Q: What does r2SCAN give for SnRh₂Na₂O₆ [C2/m]?
A: The electron density of states mass is 3.9 m_e, the effective density of conduction states at 300 K is 2e+20 per cm³, the distance to the next conduction band is 0.42 eV, the hole mass is 6.9 m_e, the hole density of states mass is 9.8 m_e and the effective density of valence states at 300 K is 7.7e+20 per cm³.